First-principles data

Formula & Symmetry & Case & Functional & Remark & Result \\
\hline
CoCrF6 & R-3, #148 & - & PBEsol+SOC & not the ground state & electronic density of states near the Fermi level (within about 0.2 eV) 1.437 states/eV per atom; maximum site-projected spin moment 2.792 μB; max. abs. orbital moment on a single atom 0.192 μB \\
ZrCuGe2 & P4/nmm & - & r²SCAN+rVV10 & - & electronic density of states near the Fermi level (within about 0.2 eV) 0.391 states/eV per atom \\
AuInSn & P6_3mc, #186 & - & r²SCAN+rVV10 & - & electronic density of states near the Fermi level (within about 0.2 eV) 0.427 states/eV per atom \\
ZrRuS & F-43m, #216 & - & WC & - & electronic density of states near the Fermi level (within about 0.2 eV) 0.128 states/eV per atom \\
Ir2GeSb & Pmc2_1, #26 & - & GGA-PBEsol & - & electronic density of states near the Fermi level (within about 0.2 eV) 0.166 states/eV per atom; arithmetic mean of the Voigt and Reuss shear moduli 76.92 GPa; polycrystalline Young's modulus (Hill) 201.6 GPa; isotropic Poisson ratio (VRH) 0.311; speed of sound (longitudinal, polycrystalline) 4.473 km s⁻¹; polycrystalline transverse sound velocity 2.344 km s⁻¹ \\
YPdAl5 & P4/mmm & - & vdW-DF-cx & - & electronic density of states near the Fermi level (within about 0.2 eV) 0.312 states/eV per atom \\
InAl3N2As2 & P3m1 & at 20 GPa & r²SCAN & - & electronic density of states near the Fermi level (within about 0.2 eV) 0.061 states/eV per atom \\
AuCu4 & I4/m & - & GGA-PBEsol & - & electronic density of states near the Fermi level (within about 0.2 eV) 0.299 states/eV per atom; arithmetic mean of the Voigt and Reuss shear moduli 45.32 GPa; polycrystalline Young's modulus (Hill) 124.8 GPa; single-crystal elastic constant C11 220.8 GPa; single-crystal elastic constant C12 132.3 GPa; single-crystal elastic constant C13 155.6 GPa \\